Computed values

Q: What does r2SCAN+rVV10 give for the point defect Zr(Hf) (site 2 of 2) in Hf3TaRu4 in P4/mmm, tetragonal (1 of 12 replaced)?
A: The near-Fermi-level density of states (DOS, window half-width ≈ 0.4 eV) is 0.570 states/eV per atom.

Task: estimate the DFT-LDA result for a 2D form of MnNiS4 in C2/m, monoclinic (2L).
Answer: magnetic moment per atom 0.42 μB/atom